RPBE ΔSCF on r2SCAN+rVV10 geometries predicts that a surface Rh atom (bonded to 9 Rh, and to Cl and Al of the adsorbate; 0.1 Å above the adsorbate-free surface's top heavy atom; one of 2 alike) beside reacted AlCl3 (split into AlCl2 (on Rh) and Cl (on Rh)) on adsorbate-free Rh (111) facet (coverage 1.01 per nm²) (remark: its lab check passed, but had no case like this; other products may be lower) has a Rh 3d5/2 binding energy (referenced to the Fermi level, calibrated to one measured line) of 306.88 eV and a Rh 3d5/2 binding energy shift relative to the substrate peak of -0.34 eV.